| formula | system | theory | remark | ⁷¹Ga NMR quadrupolar coupling parameter C_Q [MHz] |
|---|---|---|---|---|
| non-crystalline InGaZnO₄ formed by cooling at 270 kelvin per picosecond | Ga atom (bonded to 5 O; 3.68 Å from the defect) at interstitial H (charge +1; as a hydroxyl; nearest metals Zn at 2.3 Å, In at 2.6 Å, Ga at 2.6 Å, Zn at 2.7 Å and In at 3.0 Å) | HSE06 on r2SCAN geometries | such values missed their lab check; a learned potential made the glass | -10.0 |